First-principles data

PET-OMAD-S (machine-learned potential) run on PbSi (Pm-3m) finished: cell volume per atom = 23.0 Å^3/atom
rigid-ion Morse (force field) run on GeTi2O6 (C2) (remark: doubtful) finished: modulus of rigidity (Hill average) = 18.61 GPa, aggregate Young's modulus Y (VRH) = 52.44 GPa, ν_H = 0.409, longitudinal wave speed c_L in a polycrystal = 6.765 km/s, transverse sound velocity v_t of the polycrystalline aggregate = 2.655 km/s, Debye temperature Θ_D from the average sound velocity = 338.9 K
PBEsol run on La3Al (Pm-3m) finished: cell volume per atom = 29.1 Å^3/atom
r2SCAN run on Ru2Rh (Cmcm), uniaxial [100] strain of -2.4% finished: cell volume per atom = 13.4 Å^3/atom
PBEsol run on NaTlZn2F6 (Pmm2) finished: modulus of rigidity (Hill average) = 27.08 GPa, aggregate Young's modulus Y (VRH) = 72.63 GPa, ν_H = 0.341, longitudinal wave speed c_L in a polycrystal = 4.380 km/s, transverse sound velocity v_t of the polycrystalline aggregate = 2.152 km/s
PBE run on Ga2TeSe (P42/mcm) finished: energy relative to the Fmmm ordering = -1.458 meV/atom
PBE run on SnSi7C8 (P3m1) finished: a = 3.155 angstrom, c = 20.76 angstrom, ρ = 3.819 g/cm3, nearest-neighbor distance averaged over all atoms = 1.906 angstrom
PBE run on Sc5Al3N8 (P2/m) finished: formation energy = -1.57 eV per atom
MACE-MPA-0 (machine-learned potential) run on VNb2TaC4 (R3m), uniaxial [0001] strain of +1% finished: cell volume per atom = 10.9 Å^3/atom
PBEsol run on B3NPAs (Cm), at 10 GPa finished: distance from As to its farthest first-shell neighbor = 2.052 angstrom, volume strain ε_V = -4.910 %
PBE run on TiVSi2 (Cmmm) finished: cell volume per atom = 13.9 Å^3/atom
PBE+D3(BJ) run on Ga2PBr (R3m) (remark: without LO-TO splitting) finished: highest optical phonon frequency at Γ = 384 cm⁻¹